DFT results

interstitial H in amorphous InGaZnO4 of low density (5.24 g/cm³), 168-atom sample no. 6, Fermi level at the conduction band minimum, against ½H2 / HISS (remark: a learned potential made the glass; not checked against measurements) / formation energy of the charge -1 defect at its most stable site, with only hydrides counted in the -1 state: -0.20 eV